First-principles data

| formula | space group | system | theory | remark | result |
|---|---|---|---|---|---|
| orthorhombic In3P2Sb | Cmc21 | - | PBEsol | - | lowest optical phonon at the zone centre (negative if imaginary) 29.27 cm⁻¹ |
| monoclinic Ba2Cu3AgO4 | C2/m | - | HSE06 | - | computed band gap 2.9 eV |
| Ni3ZnAl2 | P4/mmm | Pb substituting for Al, 1 in 8 | r2SCAN | - | substitution energy 3.2 eV |
| cubic Co4InO8(001) surface | F-43m | thickness t = 4.1 Å | r2SCAN | - | mean distance to the nearest neighbour 1.855 Å; distance between the film's outermost nuclei 2.235 Å; shortest distance between two atoms 1.827 Å |
| rhombohedral Co4PtNi2 | R3m | - | EAM (force field) | - | volume 12 Å³ per atom |
| orthorhombic Ga8P3As3Sb2 | Amm2 | Sn dopant on a Ga site (next to 4 As), 1 out of 16 | PBEsol | - | substitution energy 1.1 eV |
| tetragonal zircon BiVO4(100) surface | - | thickness t = 3.7 Å | HSE06 | - | ionization potential 8.2 eV |
| WCr2 | I4/mmm | (001) surface, 8.8 Å film | PBEsol | - | net magnetic moment 0.7 μB per atom |
| trigonal Ca2Au2PSb | P3m1 | Te dopant on a Sb site, 1 out of 9 | r2SCAN | - | mean distance from the doped site to its 3 nearest neighbours 2.989 Å; change in volume per atom -0.585 % |
| Li2CdGe | Fm-3m | neutral Ge vacancy, 32-atom cell, from the pure elements | LAK | doubtful: it includes the strain energy of another functional's geometry | formation energy 0.6 eV |
| Au2Ag6Sb | Immm | (010) surface, 17.4 Å film | r2SCAN | - | work function 4.0 eV |
| orthorhombic La5AuSn2(100) surface | Pbam | thickness t = 12.1 Å | r2SCAN | - | surface energy 0.8 J/m² |
| monoclinic ZrTi3Ni4In2Sb2 | C2 | - | HSE06 | - | formation energy -0.6 eV per atom |
| monoclinic BaTiV2O8(110) surface | C2/m | thickness t = 14.1 Å | HISS+SOC | - | computed smallest direct gap 3.087 eV |
| CaCu4P2 | R-3m | Co substituting for Cu (6-fold site), 1 in 16 | r²SCAN+rVV10 | - | substitution energy 0.5 eV |
| orthorhombic HfMoGe(100) surface | Pnma | thickness t = 10.4 Å | HSE12s | - | density of states within about 0.2 eV of the Fermi level 0.447 states/eV per atom |